Computed values

We ran r²SCAN+rVV10 on a Sn atom (in C5H14NOSn; bonded to O, C and N, and to 2 O of the surface) of the adsorbed product of the step O-Sn(iPr)(NMe2)2* + H2O → O-Sn(iPr)(NMe2)(OH)* + HNMe2 (earlier: Sn(iPr)(NMe2)3 binds at O-H and loses NMe2 as HNMe2) on amorphous InGaZnO4 surface with OH at an areal density of 6.9 nm⁻² (coverage 0.86 per nm²) (remark: one small patch, and a learned potential made the glass; the surface is metastable, as it has a lower form; the product may have lower forms) and found that its interatomic distance between bonded Sn and O atoms is 2.02 angstrom, its interatomic distance between bonded Sn and C atoms is 2.16 angstrom, its interatomic distance between bonded Sn and N atoms is 2.23 angstrom, its d_min(Sn_ads–O_surf) is 2.08 angstrom, its longest adsorbate–surface Sn–O bond is 2.09 angstrom and its height relative to the topmost heavy atom of the surface before adsorption is 0.7 angstrom.